Computed values

Q: What does LDA give for Ru2CoNi2Al3 (R3m)?
A: The net spin moment is 0.3 μ_B/atom.

Q: What does r2SCAN give for γ′-tetracobalt nitride ((001) plane strained biaxially by +0.75%)?
A: The net spin moment is 1.4 μ_B/atom.

Task: estimate the LAK result for LiNbCoAl (P42/mmc).
Answer: net spin moment 0.2 μ_B/atom

Task: estimate the r2SCAN result for Fe3CoPd2Ni6 (P4mm) ((110) plane strained biaxially by +1%).
Answer: net spin moment 1.4 μ_B/atom

Task: estimate the r2SCAN result for MnSn2TaO8 (Imm2).
Answer: net spin moment 0.3 μ_B/atom

Task: estimate the SCAN+rVV10 result for RuPtPdCu (F-43m).
Answer: net spin moment 0.7 μ_B/atom

Q: What does OFR2 give for MnCo7 (Fm-3m) (at 6 GPa)?
A: The net spin moment is 1.6 μ_B/atom.

Task: estimate the PBEsol+SOC result for HoSe (I4/mmm) (+3% uniaxial strain along [100], other dimensions held).
Answer: net spin moment 0.0 μ_B/atom